First-principles data

We ran DFT-PBE on PuSc2Ru [Cmmm, No. 65] and found that its density is 8.47 g/cm³, its energy above competing phases is 36 meV/atom, its cohesive energy is 4.87 eV/atom and its states at Fermi level is 1.31 per eV per atom.
We ran r2SCAN+rVV10 on NaLuSe2 [P-3m1, No. 164] and found that its energy of formation is -1.90 eV/atom.